First-principles data

Calculations on the etch step (*CH2)SiF2(CH3) + HF(g) + NH3(g) → *CH3 + NH3(g) + SiF3(CH3)(g) (HF breaking the last Si-C back bond, with NH3 as the proton's relay) on hydroxylated (101) face of α-cristobalite (SiO2) bearing 4.9 Q³ silanols per nm² (1.63 nm² cell) with r2SCAN+rVV10 (remark: a lower adsorbed state, with the proton already passed, may exist) yield a vibrational zero-point term in the energy of co-adsorption of both unreacted molecules of 0.16 eV.
Calculations on the reaction CHOH* → CH* + OH* on Co(0001) with harmonic transition-state theory on r2SCAN+rVV10//rev-vdW-DF2 (remark: the same calculation in rev-vdW-DF2 missed its lab check on barriers) yield a log10(kf/s⁻¹) at 200 °C of 6.6, a log10(kf/s⁻¹) at 300 °C of 7.8, a log10(kf/s⁻¹) at 400 °C of 8.6 and a log10 of the reverse rate constant in s⁻¹ at 300 °C, per site at unit coverages of -2.1.
With ωB97M-V/SMD//B3LYP-D4, we obtain for the first transition state in the aqueous oxidation of the Si-H bond of Si(OSiH3)(SiH3)(OH)-H (a cluster model of silicon with oxygen) by HO2⁻ (3 further explicit waters, etchant at 1 mol/L, multistep oxidation; at this point: Si-O forms) a Si–H(leaving group) Wiberg bond index of 0.81, an IAO charge on the central Si atom of 1.23 e, a partial charge on the leaving hydrogen from intrinsic atomic orbital analysis of -0.26 e and a Wiberg bond index of the forming Si–O bond of 0.22.
Calculations on Ga_Si at the Si core of the basal-plane 30° Shockley partial dislocation in hexagonal silicon carbide (SiC) in P63mc (4H polytype, Burgers vector 1/3⟨1-100⟩, line along ⟨11-20⟩, glide plane (0001), core structure: glide set, with its core atoms paired along the line, one defect per 12.3 Å of line) with r2SCAN yield a Ga nearest-neighbour distance at the dislocation core (q = -1) of 2.02 Å, a Löwdin charge on Ga at the dislocation core in charge state -1 of 0.57 e, a distance r from the core center, most stable site, charge state -1 of 2.7 Å and a Voronoi excess volume, before segregation, of its most favourable core site at charge -1 of 4.3 %.
Calculations on Br on C's site in C in Fd-3m with r2SCAN yield a closest bromine–carbon distance, charge state +3 of 1.83 Å, a magnitude of the Br displacement from its lattice site for defect charge +3 of 0.01 Å, a closest bromine–carbon distance, charge state +2 of 1.82 Å, a magnitude of the Br displacement from its lattice site for defect charge +2 of 0.11 Å, a closest bromine–carbon distance, charge state +1 of 1.83 Å and a magnitude of the Br displacement from its lattice site for defect charge +1 of 0.26 Å.
With RPBE on rescaled PBEsol geometries, we obtain for a substrate-free layer, 1.2 nm thick, parallel to the (110) plane of cubic cobalt aluminide (CoAl) in Pm-3m (6 atomic layers, with 8.9 F atoms/nm² adsorbed in an ordered layer on the top face) a DOS at EF per conductor atom of 0.501 states/(eV atom).
Calculations on the gas-phase dissociative electron attachment e⁻ + AlMe2(iPr) → AlMe2⁻ + iPr with CCSD(T)//ωB97X-D3(BJ) (remark: not checked against measurements) yield a thermodynamic threshold (T = 0 K) of 2.12 eV.
Calculations on Ga–P bond cleavage in Ga(OH)2(H2O)-PH2 (a cluster model of GaP) by HBr in aqueous solution (3 further explicit waters, etchant at 1 mol/L, its parts already together, a path on which the metal first binds the new group) with ωB97M-V/C-PCM//B3LYP-D4 (remark: this method missed its lab check; includes the metal's uptake of water; the metal may hold too few waters) yield a G(reactant complex) − G(separated reactants) at 25 °C of -36.4 kJ/mol, a Gibbs free energy of the first transition state (Ga-Br bond formation) relative to the separated reactants at 25 °C of -26.2 kJ/mol, a relative Gibbs energy of intermediate 1 (bond intact, new group other than H2O on the metal center, 25 °C, separated reactants = 0) of -60.2 kJ/mol, a Gibbs free energy of TS2 (3 H transfers) relative to the separated reactants at 25 °C of 12.1 kJ/mol, a Gibbs energy of the 2nd intermediate with respect to the infinitely separated reactants at 25 °C (bond retained, new group other than water coordinated to the metal) of -38.5 kJ/mol and a product-complex free energy at 25 °C, referenced to the free reactants of -55.8 kJ/mol.